Simulation summary

crystal; space group; case; method; surface energy γ [J/m^2]
(021) orthorhombic LaI2Br surface; Cmc21; -; r2SCAN+rVV10; 0.20
(010) monoclinic Sc5CO5 surface; C2/m; -; DFT-r2SCAN; 1.11
(100) pyrite-type CdO2 surface; -; -; DFT-r2SCAN; 0.69
(11-20) hexagonal DyMgAl surface; P-62m; -; DFT-r2SCAN; 1.24
(312) orthorhombic CuAsTe surface; Pnma; -; r2SCAN+rVV10; 0.54
(111) cubic Hf6In2N surface; Fm-3m; -; DFT-r2SCAN; 1.63
(101) tetragonal Zr10NiSnSb4 surface; I422; spin polarisation off; DFT-r2SCAN; 1.50
(210) tetragonal Ti5MnSb2 surface; I4/mcm; -; DFT-r2SCAN; 1.45